Simulation summary

When Pb4SO7 [R3] is calculated with DFT (PBEsol) (remark: doubtful: the cell and its end members may not have kept one structure), the E_mix (ref. PbO2 and PbS2, both Pa-3) is 121.1 meV/atom.